DFT results

| Compound | Symmetry | System | Functional | Result |
|---|---|---|---|---|
| rhombohedral SnGeSeTe | R3m, #160 | under +1.12% shear between [0001] and [1-100] | HSE06@PBE | calculated minimum direct energy gap 0.605 eV |
| tetragonal RbCs2I3 | I4/mmm, #139 | under uniaxial strain of -1.5% in the [001] direction | PBE | volume per atom 58.5 Å³/atom |